{"formula": "orthorhombic Hf2SnSiO8", "sg": "Immm", "xc": "r2SCAN+rVV10", "average volume per atom [Å^3/atom]": 11.1}
{"formula": "cubic CoGe2 (cobalt digermanide)", "sg": "Fm-3m", "xc": "r²SCAN", "lattice parameter a [Å]": 5.600, "volumetric mass density [g/cm³]": 7.721, "avg. NN distance r_NN [Å]": 2.425, "average distance d_avg from Ge to the 4 nearest atoms [Å]": 2.425, "expt.": "CoGe2 (face-centered orthorhombic): density 7.5 g/cm³"}
{"formula": "tetragonal IrHfCa", "sg": "P4/nmm", "xc": "PET-OMat-S (machine-learned potential)", "c44 [GPa]": 15.62, "Poisson's ratio (Hill)": 0.356, "speed of sound (longitudinal, polycrystalline) [km s⁻¹]": 3.237, "shear sound speed (polycrystalline) [km s⁻¹]": 1.529, "Debye temperature derived from elastic moduli [K]": 176.0}
{"formula": "monoclinic Mo2WSTe3Se2", "sg": "Cm", "xc": "r2SCAN+rVV10+SOC", "average volume per atom [Å^3/atom]": 23.3}